First-principles data

1. the reaction BH2* → BH* + H* on Ni(111): harmonic transition-state theory on r2SCAN+rVV10//rev-vdW-DF2 (remark: the same calculation in rev-vdW-DF2 missed its lab check on barriers) log10 kf(200 °C) in s⁻¹ 11.8, log10 kf(300 °C) in s⁻¹ 12.1, log10 kf(400 °C) in s⁻¹ 12.3, base-10 logarithm of the per-site reverse rate constant in s⁻¹ at 300 °C and unit coverages 10.9